DFT results

rev-vdW-DF2 gives Al–amidinate cleavage on Al/Ru-terminated RuAl(110) (Al(CH₃CH(CH₂)CH₃)2(Me-amd)* → Al(CH₃CH(CH₂)CH₃)2* + Me-amd*) (Me-amd: N,N'-dimethylacetamidinate) a length of the breaking Al-N bond in the transition state of 2.58 Å, a magnitude of the TS imaginary frequency with the slab atoms held fixed of 160 cm-1, a net Bader charge on the adsorbate in the activated complex of -0.05 e and a ZPE correction to E_a,fwd of -0.02 eV.

rev-vdW-DF2 predicts that the reaction Al(Me-amd)(C2H5)* → Al(C2H5)* + Me-amd* on Al/Cu-terminated η2-CuAl(001) (axes b < c < a) (Me-amd: N,N'-dimethylacetamidinate) has a length of the breaking Al-N bond in the transition state of 3.14 Å, a magnitude of the TS imaginary frequency with the slab atoms held fixed of 29 cm-1 and a ZPE correction to E_a,fwd of 0.01 eV.